{"compound": "CGe8Si5Sn6", "space_group": "Pm", "method": "RPBE", "remark": "doubtful: it includes the strain energy of another functional's geometry", "ΔH_mix relative to Sn3Ge4Si3 (R3m) and Sn3Ge4C3 (R3m) [meV/atom]": 8.586}
{"compound": "C3Ge8Si3Sn6", "space_group": "Pm", "method": "DFT (LDA)", "ΔH_mix relative to Sn3Ge4Si3 (R3m) and Sn3Ge4C3 (R3m) [meV/atom]": 43.25}